PET-MAD-S 1.6 (machine-learned potential) run on beta-silicon nitride, optimized at 4 GPa from an initial P63/m cell finished: relative enthalpy ΔH vs. the I4̄3d polymorph = -72.75 meV/atom